HSE06 fit to orders gives orthorhombic perovskite CaMnO<sub>3</sub> (transition: Néel) a mean-field T_N from exchange constants fitted to magnetic orderings in HSE06 of 98 K, a HSE06 Weiss constant from a fit to ordered spin states of -140 K, a magnon band width W<sub>mag</sub> (HSE06 fit to spin configurations) of 19 meV and a spin-wave speed c from a spin model fitted to HSE06 energies of magnetic orderings of 6.6 km/s.
r²SCAN+rVV10 gives CuGa2RhS5 (Pm) an average volume per atom of 18.6 Å³/atom.
r2SCAN gives Ta<sub>5</sub>N<sub>3</sub> (Pca2<sub>1</sub>, #29) a ΔE<sub>f</sub> of -1.05 eV per atom.
r2SCAN gives Mo<sub>2</sub>SiO<sub>5</sub> (I4<sub>1</sub>md, #109) (spin-restricted) an average volume per atom of 12.3 Å³/atom.
r²SCAN+U+rVV10 predicts that VMoF<sub>8</sub> (P2<sub>1</sub>, #4) (remark: the magnetic order is undecided) has a net magnetization of 0.30 μB per atom.
r2SCAN predicts that the Sc<sub>2</sub>PdGe(11-2) surface (P2<sub>1</sub>/m, #11) has a surface energy σ of 1.21 J/m^2.
r2SCAN predicts that Ba<sub>2</sub>C (C2/m, #12) has a calculated bandgap of 0.00 eV.
r2SCAN gives CoZn (Pmma, #51) a net magnetization of 0.00 μB per atom.
r²SCAN with spin-orbit coupling in second variation gives WFe<sub>3</sub>Pd<sub>4</sub> (I4/mmm, #139) a μ<sub>orb</sub> of the most magnetic atom (r2SCAN) of 0.043 μB.
r2SCAN predicts that Rb<sub>2</sub>SrBeH<sub>6</sub> (P1, #1) has a ΔE<sub>f</sub> of -0.41 eV per atom.
PBEsol against the same mixture relaxed again gives Ti4VN4 (I4/m) (compare: mixture) an energy above the competing phase assemblage at the GGA-PBEsol level of 30 meV atom⁻¹.
G0W0 with spin-orbit coupling gives Tl<sub>4</sub>SnS<sub>3</sub> (Pna2<sub>1</sub>, #33) a calculated bandgap of 1.20 eV.